First-principles data

La2Co2I (P-6m2) by DFT (PBEsol) → single-crystal elastic constant C33 110.2 GPa, single-crystal elastic constant C44 25.81 GPa, polarization-averaged intraband plasma energy 2.228 eV, in-plane Drude plasma frequency 2.712 eV, bare c-axis plasma frequency ω$_{p}$,c 0.435 eV, ρ × λ (directional average) 24.57 10⁻¹⁶ Ω m²
hexagonal calcium rhodium indium germanide CaRh$_{3}$InGe (P$\bar{6}$m2, no. 187) by DFT (PBEsol) → single-crystal elastic constant C33 264.3 GPa, single-crystal elastic constant C44 69.12 GPa, polarization-averaged intraband plasma energy 5.177 eV, in-plane Drude plasma frequency 2.734 eV, bare c-axis plasma frequency ω$_{p}$,c 8.089 eV, ρ × λ (directional average) 12.09 10⁻¹⁶ Ω m²
Mg2PdAl (P63/mmc) by DFT (PBEsol) → single-crystal elastic constant C33 112.8 GPa, single-crystal elastic constant C44 47.72 GPa, Poisson's ratio (Hill) 0.271, longitudinal acoustic velocity (polycrystalline average) 5.729 km/s, polycrystalline transverse sound velocity 3.211 km/s, θ$_{D}$ from elastic constants 407.3 K
rhombohedral strontium gold germanide Sr$_{2}$Au$_{3}$Ge (R$\bar{3}$m, no. 166) by HSE06 hybrid DFT → single-crystal elastic constant C33 91.84 GPa, single-crystal elastic constant C44 19.67 GPa, Poisson's ratio (Hill) 0.343, longitudinal acoustic velocity (polycrystalline average) 3.070 km/s, polycrystalline transverse sound velocity 1.499 km/s, θ$_{D}$ from elastic constants 176.4 K
Nb5TiCN5 (P3m1) by DFT (PBEsol) → single-crystal elastic constant C33 800.7 GPa, single-crystal elastic constant C44 167.6 GPa, Poisson's ratio (Hill) 0.242, longitudinal acoustic velocity (polycrystalline average) 8.626 km/s, polycrystalline transverse sound velocity 5.032 km/s, θ$_{D}$ from elastic constants 757.2 K
trigonal hafnium zirconium carbide Hf$_{2}$Zr$_{2}$C (P$\bar{3}$m1, no. 164) by DFT (PBEsol) → single-crystal elastic constant C33 212.6 GPa, single-crystal elastic constant C44 43.63 GPa, polarization-averaged intraband plasma energy 3.327 eV, in-plane Drude plasma frequency 3.644 eV, bare c-axis plasma frequency ω$_{p}$,c 2.581 eV, ρ × λ (directional average) 16.64 10⁻¹⁶ Ω m²
tetragonal BaZrIr intermetallic (P4/nmm, no. 129) by DFT (PBEsol) → single-crystal elastic constant C33 41.89 GPa, single-crystal elastic constant C44 11.94 GPa, polarization-averaged intraband plasma energy 3.136 eV, in-plane Drude plasma frequency 3.154 eV, ρ × λ (directional average) 17.03 10⁻¹⁶ Ω m², in-plane ρλ product 17.00 10⁻¹⁶ Ω m²
tetragonal lithium orthoniobate (I$\bar{4}$2m, no. 121) by GAM → single-crystal elastic constant C33 80.89 GPa, single-crystal elastic constant C44 46.42 GPa, Poisson's ratio (Hill) 0.259, longitudinal acoustic velocity (polycrystalline average) 5.706 km/s, polycrystalline transverse sound velocity 3.256 km/s, θ$_{D}$ from elastic constants 471.6 K